Calculated properties

Q: What does DFT (r2SCAN) give for a neutral Au vacancy in RhAuCu2 (P4/mmm) (32-atom cell, from the pure elements)?
A: The E_form is 1.02 eV.

Task: estimate the DFT (r2SCAN) result for the Cu_Al^0 defect in Y3Cu2Al (P4/mmm, No. 123) (24-atom simulation cell, with respect to the elemental phases).
Answer: E_form 0.69 eV

Task: estimate the DFT (r2SCAN) result for the Cu_As^0 defect in CsCuAs (C2/m, No. 12) (36-atom simulation cell, with respect to the elemental phases).
Answer: E_form 2.23 eV

Q: What does DFT (PBEsol) give for the V_O^0 defect (next to 2 Ni and 2 Zn) in NiZn2O4 (Imma, No. 74) (28-atom simulation cell, with respect to the elemental phases)?
A: The E_form is 1.85 eV.

Q: What does DFT (r2SCAN) give for the V_Be^0 defect in BeH2 (beryllium hydride) (I-42d, No. 122) (48-atom supercell, Be-rich conditions)?
A: The E_form is 2.58 eV.

Q: What does hybrid DFT (HSE06) give for the V_Os^0 defect in BaOs4Sb12 (Im-3, No. 204) (34-atom simulation cell, with respect to the elemental phases) (remark: doubtful: it includes the strain energy of another functional's geometry)?
A: The E_form is 1.23 eV.

Q: What does DFT (LDA) give for the V_S^0 defect in ordered PbS0.5Te0.5 (P-1, No. 2) (32-atom simulation cell, with respect to the elemental phases) (remark: doubtful: it includes the strain energy of another functional's geometry)?
A: The E_form is 2.09 eV.

Q: What does PET-OMat-S (machine-learned potential) give for the V_Ba^0 defect in BaIr (R-3m, No. 166) (28-atom supercell, Ba-rich conditions)?
A: The E_form is 2.21 eV.

Task: estimate the PET-OMat-S (machine-learned potential) result for the V_Cu^0 defect (site 1 of 5) in AgCu7 (P2/m, No. 10) (32-atom supercell, Cu-rich conditions).
Answer: E_form 1.15 eV

Q: What does DFT (PBEsol) give for the Sn_i^0 defect in Au6Zn8Sn (R-3, No. 148) (30-atom simulation cell, with respect to the elemental phases)?
A: The E_form is 0.02 eV.

Task: estimate the hybrid DFT (HSE06) result for the C_i^0 defect in Hf3Ti2W3C4 (P3m1, No. 156) (48-atom simulation cell, with respect to the elemental phases) (remark: doubtful: it includes the strain energy of another functional's geometry).
Answer: E_form -3.04 eV

Task: estimate the OFR2 result for a neutral Sn-on-Pb antisite in PbBi2SnO6 (R-3) (40-atom cell, from the pure elements).
Answer: E_form 0.49 eV

Task: estimate the DFT (PBEsol) result for the V_Ti^0 defect in TiAl5 (Cmmm, No. 65) (36-atom supercell, Al-rich conditions).
Answer: E_form 0.22 eV

Q: What does vdW-DF3-opt1 give for a neutral Y vacancy (14-fold site) in Y6NiIn2 (P-62m) (27-atom cell, from the pure elements) (remark: doubtful: it includes the strain energy of another functional's geometry)?
A: The E_form is 2.24 eV.

Q: What does MACE-MPA-0 (machine-learned potential) give for the V_Co^0 defect in W2CoPt (I4/mmm, No. 139) (36-atom simulation cell, with respect to the elemental phases)?
A: The E_form is 2.29 eV.

Q: What does PET-OMAD-S (machine-learned potential) give for the Bi_i^0 defect in In10Sn4Bi (I4/m, No. 87) (30-atom simulation cell, with respect to the elemental phases) (remark: doubtful: the cell, or its vacuum, may be too small for this result)?
A: The E_form is -0.05 eV.

Q: What does r2SCAN+rVV10 give for a neutral Fe vacancy (14-fold site) in ZrFe3Ge2 (P63/mmc) (36-atom cell, from the pure elements)?
A: The E_form is 1.11 eV.

Q: What does SevenNet-0 (machine-learned potential) give for the N_C^0 defect in Ti6CN (P-31c, No. 163) (48-atom simulation cell, with respect to the elemental phases)?
A: The E_form is -1.86 eV.

Q: What does hybrid DFT (HSE06) give for the Al_In^0 defect in Mg9In2Al (P4/mmm, No. 123) (48-atom simulation cell, with respect to the elemental phases) (remark: doubtful: it includes the strain energy of another functional's geometry)?
A: The E_form is 0.42 eV.

Q: What does r2SCAN+SOC give for the Al_i^0 defect in InAlPSb (P3m1, No. 156) (36-atom simulation cell, with respect to the elemental phases) (remark: doubtful: it includes the strain energy of another functional's geometry)?
A: The E_form is 2.10 eV.

Task: estimate the DFT (r2SCAN) result for the Ge_i^0 defect in V10Ge7 (P-31m, No. 162) (34-atom supercell, V-rich conditions).
Answer: E_form 1.96 eV

Task: estimate the DFT (r2SCAN) result for the V_Se^0 defect (next to 2 Cd and 2 Zn) in Cd3Zn4Se7 (R3, No. 146) (28-atom simulation cell, with respect to the elemental phases).
Answer: E_form 3.08 eV

Q: What does SevenNet-l3i5 (machine-learned potential) give for a neutral O vacancy (next to 6 Zn) in MgZn5O6 (C2/m) (36-atom cell, from the pure elements)?
A: The E_form is 4.05 eV.

Task: estimate the DFT (PBEsol) result for the Zr_Al^0 defect in ZrTa2Al4 (I4/mmm, No. 139) (28-atom simulation cell, with respect to the elemental phases).
Answer: E_form 1.68 eV